Simulation summary

* BN (P-6m2), sheet, 5-layer: r2SCAN ionization potential 6.00 eV
* Ge₃SSeTe (P3m1), (11-20) surface, d_slab = 5.9 Å: LDA ionization potential 4.87 eV
* PbGeS₃, sheet: r2SCAN ionization potential 6.11 eV
* Na3As-type Rb₃As, (0001) surface, d_slab = 5.4 Å: LDA ionization potential 2.24 eV
* YAgTe2 (P-421m), (100) surface, 13.8 Å film: PBE ionization potential 5.27 eV
* arsenopyrite (FeAsS), (010) surface, d_slab = 5.6 Å: PBE (remark: doubtful) ionization potential 4.96 eV
* zinc blende AlN, (110) surface, d_slab = 15.5 Å: HSE06 ionization potential 6.49 eV; vs experiment: AlN (P63mc): ionisation energy 9.5 eV (air-exposed epitaxial film, unchanged after sputter and anneal, synchrotron ARUPS)
* 2H-WTe₂, sheet, 1L: r2SCAN+rVV10 ionization potential 4.85 eV
* AgHF₂ (R-3m), (11-20) surface, d_slab = 9.3 Å: PBE ionization potential 5.77 eV
* BiSb₃ (R3m), (11-20) surface, d_slab = 6.6 Å: PBEsol ionization potential 4.55 eV
* InGaSSe (Cm), sheet, 1L: rev-vdW-DF2 ionization potential 6.22 eV
* 4H-SnS₂, sheet, 4-layer: PBE+D3 (remark: doubtful) ionization potential 6.59 eV; vs experiment: SnS2 (P-3m1): ionisation energy 6.44 eV (single crystal, 300 K, slight surface contamination, possible band bending, XPS)
* ScGe2SbS5 (P3m1), sheet, 1 layer: rev-vdW-DF2 (remark: doubtful) ionization potential 6.59 eV
* Sb₂Te₃ (R-3m), sheet, 2-layer: HSE06 ionization potential 4.83 eV
* InSc₂BN₄ (Cm), (010) surface, d_slab = 6.9 Å: HSEsol (remark: doubtful: the cells may differ in a second way, such as a distortion that only some of them made, so their differences needn't come from the stated change) ionization potential 4.67 eV
* Sc₂SnO₅, (001) film, slab thickness of about 10 Å, surface indexed in the ordered cell: PBE ionization potential 5.36 eV
* cuprite-type Ag₂O, (111) surface, d_slab = 8.0 Å: vdW-DF-C09 ionization potential 5.06 eV
* GaSb, (110) surface, d_slab = 13.2 Å: PBE ionization potential 4.48 eV; vs experiment: ionisation energy 4.79 eV (single crystal, (110) face, 1x1 surface)
* Nb₂CO₂Se (P2₁), (100) surface, d_slab = 5.4 Å: HSE06@PBE ionization potential 5.51 eV
* PbSnSeTe (R3m), (11-20) surface, d_slab = 8.8 Å: LDA ionization potential 4.83 eV
* wurtzite CdTe, (10-10) surface, d_slab = 4.0 Å: PBE ionization potential 5.37 eV; vs experiment: CdTe (phase not stated): ionisation energy 5.78 eV (p-type, quoted as hole affinity)
* GeSi₃C₄ (Cm), (010) surface, d_slab = 5.7 Å: PBE ionization potential 4.87 eV
* SiO₂, (110) film, film thickness ~11 Å: LDA ionization potential 8.43 eV
* zinc blende ZnO, (110) surface, d_slab = 8.1 Å: PBEsol ionization potential 5.99 eV; vs experiment: ZnO (P63mc): ionisation energy 7.92 eV